## boundary diffusion of B along the Σ13 (431)[-111] symmetric tilt GB in body-centered cubic W
RPBE results
remark: the same calculation in r2SCAN missed its lab check
segregation energy relative to the most stable site in bulk W (negative = favourable): -2.99 eV